Computed values

## MoCaN₂ [I-42d, #122]
PBE results
computed band gap: 0.00 eV